1. Ni5SiBi (P4/mmm): DFT (r2SCAN) formation energy per atom -0.1 eV per atom
2. monoclinic MgPdPt (Pm, No. 6): DFT (r2SCAN) formation energy per atom -0.6 eV per atom
3. La2ScPd3Al4 (P-4m2): DFT (r2SCAN) formation energy per atom -0.7 eV per atom
4. La2Ni4ZnP3 (P-4m2): DFT (r2SCAN) formation energy per atom -0.9 eV per atom
5. trigonal Na₂Al₂SnO₆ (P3̄1m, No. 162): DFT (r2SCAN) formation energy per atom -2.5 eV per atom
6. Y9Al5S21 (R3): DFT (r2SCAN) formation energy per atom -2.0 eV per atom
7. orthorhombic Sr₃Zn₂Sn₃ (Cmcm, No. 63): DFT (r2SCAN) formation energy per atom -0.6 eV per atom
8. monoclinic La₂UPuN₆ (P2₁/c, No. 14): DFT (r2SCAN) formation energy per atom -1.5 eV per atom
9. rhombohedral Sc₂Zr (R32, No. 155): DFT (r2SCAN) formation energy per atom 0.0 eV per atom
10. Cs2LiCuCl6 (I4/mmm): r2SCAN+rVV10 formation energy per atom -1.6 eV per atom
11. C9H14ClN3O3 (P21): r2SCAN+rVV10 formation energy per atom -0.4 eV per atom
12. Y2Fe7B3 (P6/mmm): DFT (r2SCAN) formation energy per atom -0.2 eV per atom